Task: estimate the DD-r²SCANH with spin-orbit coupling result for CsLuO2 [P63/mmc].
Answer: excess of the least direct gap over the band gap by DD-r2SCANH 0.42 eV

Q: What does r²SCAN give for cubic Co8Si15As [#216] (nonmagnetic calculation)?
A: The formation energy is -0.37 eV per atom.